Calculated properties

Ti3RhAl2C [Fd-3m] | r²SCAN | intraband plasma frequency 1.49 eV | r.m.s. Fermi speed 1.49 ×10⁵ m/s | ρ$_0$ × λ 38.0 ×10⁻¹⁶ Ω m²
RbLaMnS$_3$ [Cmcm] | r2SCAN+rVV10 shifted to the HSE06 gap | long-wavelength refractive index 2.12 | high-frequency dielectric constant 4.52 | optical constant n at 589 nm 2.22 | birefringence Δn at long wavelengths 0.167 | birefringence (λ = 589 nm) 0.210 | Abbe's number 15
Tl₂VHCl₆ [P2₁/c, monoclinic] | r2SCAN+U+rVV10 | hydrogen 1s band centre (filled states only, valence band top at zero) -6.51 eV | Cl 3p electron count per atom (filled states) 5.4 | chlorine 3p band centre (filled states only, valence band top at zero) -2.53 eV
BaMg$_3$Ag [P2$_1$/m] | r²SCAN | ⟨V$_{Bader}$⟩(Ba) 30.3 Å³ | ⟨V$_{Bader}$⟩(Mg) 21.8 Å³ | ⟨V$_{Bader}$⟩(Ag) 42.8 Å³
CsK$_2$IBr$_4$ [C2/c] | r2SCAN+rVV10 | volume per atom 41.2 Å³ per atom
Fr2SnCl6 [Fm-3m] | r2SCAN+rVV10 | enthalpy of formation -1.85 eV per atom
Cu$_3$GeSe$_3$S [Cm] | r²SCAN | rigidity modulus 27.8 GPa | elastic modulus 74.2 GPa | Poisson's ratio 0.34 | density 5.46 g/cm3 | bulk modulus under hydrostatic loading 75.3 GPa | universal elastic anisotropy index 0.92
NaLiScF5 [C2/c] | r2SCAN shifted to the HSE06 gap | refractive index along the c axis at 589 nm 1.39 | RI at 589 nm (along b) 1.41 | n(589 nm) for E ⊥ bc 1.42